formula; system; functional; remark; result
amorphous WO3 slab with a surface OH density of 4.1 per nm², modeling the native oxide on tungsten; "reaction O-H* + HfCl4 → O-HfCl3* + HCl at a full inhibitor layer of trimethoxy(propyl)silane (bound by Si(nPr)(OMe)3 + H* → SiC5H13O2* + CH4O; 2.0 per nm²), less one molecule per cell,, 1.46 nm² surface unit cell"; HSE06-D3(BJ)//r2SCAN+rVV10; "not checked against measurements; one patch of a glass that a learned potential made; other bonds change too"; "reaction energy (from the separated reactants to the adsorbed products) -0.82 eV; reaction energy (from the separated reactants to the separated products) -0.61 eV"
bare TiN(100) surface; "reaction Mo(cht)(CO)3 → C10H7MoO3* + H* (by C-H scission, on the surface's metal atoms; Mo(cht)(CO)3 = tricarbonyl(cycloheptatriene)molybdenum) at a full inhibitor layer of ethanol (bound by EtOH → C2H5O* + ½ H2; 6.7 per nm²), less one molecule per cell,, 1.78 nm² surface unit cell"; r2SCAN+rVV10; "not checked against measurements; a product has no bond to the surface, and might desorb"; reaction energy (from the separated reactants to the adsorbed products) 0.70 eV
pristine W(110); "reaction WOCl4 → WOCl3* + Cl* at a full inhibitor layer of (dimethylamino)trimethylsilane (bound by SiMe3(NMe2) → SiC5H14N* + ½ H2; 2.0 per nm²), less one molecule per cell,, 1.48 nm² surface unit cell"; r2SCAN+rVV10; not checked against measurements; reaction energy (from the separated reactants to the adsorbed products) -6.69 eV
model Ru native oxide: disordered RuO2 overlayer on Ru(0001), 3.8 OH per nm²; reaction MoO2Br2 → MoO2Br* + Br*, 1.57 nm² surface unit cell; RPBE//r2SCAN+rVV10; "not checked against measurements; its electronic state is in doubt; one patch of a glass that a learned potential made"; reaction energy (from the separated reactants to the adsorbed products) 0.76 eV
a-HfO2 with a surface OH coverage of 6.7 per nm²; "reaction SiMe3(NEt2) → SiMe3* + NEt2* (with one of the surface's OH pulled off it and onto the Si, so that the unit has no bond to the surface; SiMe3(NEt2) = (diethylamino)trimethylsilane), 1.19 nm² surface unit cell"; r2SCAN+rVV10; "not checked against measurements; a product has no bond to the surface, and might desorb; one patch of a glass that a learned potential made"; reaction energy (from the separated reactants to the adsorbed products) -0.62 eV
bare Cu(111); "reaction [C3H7O]* + HfCp(NMe2)3 → NMe2* + [C3H7O]Hf(C5H5)(NMe2)2 (HfCp(NMe2)3 = (cyclopentadienyl)tris(dimethylamido)hafnium) at a full inhibitor layer of isopropanol (bound by iPrOH → C3H7O* + ½ H2; 3.4 per nm²), 1.48 nm² cell"; rev-vdW-DF2//r2SCAN+rVV10; not checked against measurements; "reaction energy (from the separated reactants to the adsorbed products) -0.66 eV; reaction energy (from the separated reactants to the separated products) -0.05 eV"
methylated amorphous SiO2 (a model of SiOCH), with 2.8 Si-CH3 and 1.4 OH per nm², carrying the product of O-H* + CoCp2 → O-Co(C5H5)* + CpH; reaction Co(C5H5)* + H2 → CoH(C5H5)* + H* (with that H on an atom that held the fragment), 1.45 nm² surface unit cell; rev-vdW-DF2//r2SCAN+rVV10; "not checked against measurements; one patch of a glass that a learned potential made; the precursor's own reaction is doubtful; the slab may have a lower form"; reaction energy (from the separated reactants to the adsorbed products, with the surface annealed) -0.13 eV
2×1-reconstructed Si(100) with both atoms of each dimer terminated by one Cl apiece; reaction Cl* + Hf(MeCp)2Me(OMe) → Me* + Hf(MeCp)2Cl(OMe) (Hf(MeCp)2Me(OMe) = methoxo(methyl)bis(methylcyclopentadienyl)hafnium), 1.18 nm² surface unit cell; rev-vdW-DF2//r2SCAN+rVV10; not checked against measurements; "reaction energy (from the separated reactants to the adsorbed products) -1.72 eV; reaction energy (from the separated reactants to the separated products) -1.25 eV; desorption energy of the gaseous product 0.47 eV"
bare Ru(0001); "reaction [C2H3O2]* + Ru(acac)2(CO)2 → [C2H3O2]Ru(acac)2(CO)* + CO (Ru(acac)2(CO)2 = bis(acetylacetonato)dicarbonylruthenium) at a full inhibitor layer of acetic acid (bound by AcOH → C2H3O2* + ½ H2; 7.6 per nm²), less one molecule per cell,, 1.57 nm² cell"; rev-vdW-DF2//r2SCAN+rVV10; not checked against measurements; reaction energy (from the separated reactants to the adsorbed products) 1.27 eV
β-Si3N4(0001) with 6.0 OH and 6.0 NH per nm²; reaction O-H* + Si(nPr)(OMe)3 → O-Si(nPr)(OMe)2* + MeOH (Si(nPr)(OMe)3 = trimethoxy(propyl)silane), 1.50 nm² cell; rev-vdW-DF2//r2SCAN+rVV10; "not checked against measurements; the slab has a lower form"; "reaction energy (from the separated reactants to the adsorbed products) -0.70 eV; reaction energy (from the separated reactants to the separated products) -0.63 eV; desorption energy of the gaseous product 0.07 eV"
amorphous MoO3 with 4.1 OH per nm² (a model of molybdenum's native oxide), carrying the product of O-H* + Mo(NMe2)4 → O-Mo(NMe2)3* + HNMe2; reaction Mo(NMe2)3* + H2 → MoH(NMe2)2* + HNMe2, 1.46 nm² cell; rev-vdW-DF2//r2SCAN+rVV10; "not checked against measurements; a structure isn't fully relaxed; its electronic state is in doubt; one patch of a glass that a learned potential made; the precursor's own reaction is doubtful"; "reaction energy (from the separated reactants to the separated products) 0.51 eV; desorption energy of the gaseous product 0.61 eV"
bare Mo(110); "reaction Hf(MeCp)2Me2 → HfC12H13* + H* + CH3* + CH3* (in which further bonds part too; Hf(MeCp)2Me2 = dimethylbis(methylcyclopentadienyl)hafnium), 1.12 nm² cell"; optB88-vdW//r2SCAN+rVV10; "not checked against measurements; other bonds change too"; reaction energy (from the separated reactants to the adsorbed products) -3.34 eV